Calculated properties

Hf2AlN MAX phase, chlorine dissolved at low concentration
functional: r²SCAN
heat of solution of chlorine on the nitrogen sublattice: 1.18 eV
enthalpy of solution of Cl substituting for N at the solubility limit: 3.74 eV
misfit volume of substitutional chlorine on the nitrogen sublattice: 9.4 Å3